With DFT (r2SCAN), we obtain for a La atom occupying a Ga lattice site in cubic Ga₇AlAs₈ (F4̄3m, cubic) (ordered alloy, Wyckoff position 4a, coordinated by 4 As at an average distance of 2.46 Å) a nearest-neighbour La–As distance, charge state 0 of 2.77 angstrom and a Δr(La) from the lattice site, q = 0 of 1.12 angstrom.